trigonal La3YAl8 (P3m1)
functional: r2SCAN+SOC
D(E) averaged from about 0.4 eV below to about 0.4 eV above EF: 0.559 states/eV per atom